With AMSET without the carriers' screening of phonons (r2SCAN's bands fitted to HSE06's, with spin-orbit coupling), we obtain for Tl<sub>2</sub>SiSe<sub>3</sub> (space group P-1) an electron mobility at 600 K (AMSET) of 6 cm2/V·s, a maximum n-type power factor at 600 K (AMSET) of 7.0 μW/(cm K²), a thermoelectric power from AMSET for 10¹⁹ electrons/cm³ at 600 K of -454 μV/K, a maximum figure of merit zT under electron doping at 600 K using an assumed lattice thermal conductivity of 0.36, an electron drift mobility along the second-best axis at T = 600 K from AMSET of 5 cm2/V·s and a Fröhlich scattering rate for electrons in the pristine material at 600 K of 430.2 per ps.
Calculations on HfH<sub>2</sub>S (space group R3m) with AMSET without the carriers' screening of phonons (r2SCAN's bands fitted to HSE06's, with spin-orbit coupling) yield an electron mobility at 600 K (AMSET) of 65 cm2/V·s, a maximum n-type power factor at 600 K (AMSET) of 40.5 μW/(cm K²), a thermoelectric power from AMSET for 10¹⁹ electrons/cm³ at 600 K of -413 μV/K, a maximum figure of merit zT under electron doping at 600 K using an assumed lattice thermal conductivity of 1.29, an electron drift mobility along the second-best axis at T = 600 K from AMSET of 89 cm2/V·s and a Fröhlich scattering rate for electrons in the pristine material at 600 K of 40.5 per ps.
With AMSET without the carriers' screening of phonons (r2SCAN's bands fitted to HSE06's, with spin-orbit coupling), we obtain for MgCdTe<sub>2</sub> (space group P-4m2) an electron mobility at 600 K (AMSET) of 111 cm2/V·s, a maximum n-type power factor at 600 K (AMSET) of 3.9 μW/(cm K²), a thermoelectric power from AMSET for 10¹⁹ electrons/cm³ at 600 K of -168 μV/K, a maximum figure of merit zT under electron doping at 600 K using an assumed lattice thermal conductivity of 0.20, an electron drift mobility along the second-best axis at T = 600 K from AMSET of 115 cm2/V·s and a Fröhlich scattering rate for electrons in the pristine material at 600 K of 89.5 per ps.
Calculations on Ag<sub>2</sub>InAlSe<sub>4</sub> (space group I-4) with AMSET without the carriers' screening of phonons (r2SCAN's bands fitted to HSE06's, with spin-orbit coupling) yield an electron mobility at 600 K (AMSET) of 148 cm2/V·s, a maximum n-type power factor at 600 K (AMSET) of 4.7 μW/(cm K²), a thermoelectric power from AMSET for 10¹⁹ electrons/cm³ at 600 K of -163 μV/K, a maximum figure of merit zT under electron doping at 600 K using an assumed lattice thermal conductivity of 0.23, an electron drift mobility along the second-best axis at T = 600 K from AMSET of 144 cm2/V·s and a Fröhlich scattering rate for electrons in the pristine material at 600 K of 67.2 per ps.
Calculations on Cd<sub>4</sub>ZnTe<sub>5</sub> (space group R3m) with AMSET without the carriers' screening of phonons (r2SCAN's bands fitted to HSE06's, with spin-orbit coupling) yield an electron mobility at 600 K (AMSET) of 217 cm2/V·s, a thermoelectric power from AMSET for 10¹⁹ electrons/cm³ at 600 K of -134 μV/K, an electron drift mobility along the second-best axis at T = 600 K from AMSET of 238 cm2/V·s, a Fröhlich scattering rate for electrons in the pristine material at 600 K of 58.1 per ps, a relative contribution of polar optical phonons to electron scattering in the pure crystal at 600 K of 95 % and an AMSET n-type conductivity at 600 K for n = 10¹⁹ cm⁻³ of 230 S/cm.
With AMSET without the carriers' screening of phonons (r2SCAN's bands fitted to HSE06's, with spin-orbit coupling), we obtain for SbAs<sub>3</sub>Se<sub>6</sub> (space group P2<sub>1</sub>/m) an electron mobility at 600 K (AMSET) of 31 cm2/V·s, a maximum n-type power factor at 600 K (AMSET) of 6.1 μW/(cm K²), a thermoelectric power from AMSET for 10¹⁹ electrons/cm³ at 600 K of -300 μV/K, a maximum figure of merit zT under electron doping at 600 K using an assumed lattice thermal conductivity of 0.32, an electron drift mobility along the second-best axis at T = 600 K from AMSET of 18 cm2/V·s and a Fröhlich scattering rate for electrons in the pristine material at 600 K of 164.1 per ps.
With AMSET without the carriers' screening of phonons (r2SCAN's bands fitted to HSE06's, with spin-orbit coupling), we obtain for RbBiO<sub>2</sub> (space group C2/c) an electron mobility at 600 K (AMSET) of 5 cm2/V·s, a maximum n-type power factor at 600 K (AMSET) of 2.0 μW/(cm K²), a thermoelectric power from AMSET for 10¹⁹ electrons/cm³ at 600 K of -346 μV/K, a maximum figure of merit zT under electron doping at 600 K using an assumed lattice thermal conductivity of 0.11, an electron drift mobility along the second-best axis at T = 600 K from AMSET of 6 cm2/V·s and a Fröhlich scattering rate for electrons in the pristine material at 600 K of 425.6 per ps.
With AMSET, without screening, in r2SCAN with spin-orbit coupling, we obtain for AgCd<sub>2</sub>GaSe<sub>2</sub>S<sub>2</sub> (space group Cm) (temperature: 600, carriers: electrons, doping: 19) an electron mobility at 600 K (AMSET) of 89 cm2/V·s, a thermoelectric power from AMSET for 10¹⁹ electrons/cm³ at 600 K of -174 μV/K and a maximum n-type power factor at 600 K (AMSET) of 3.4 μW/(cm K²).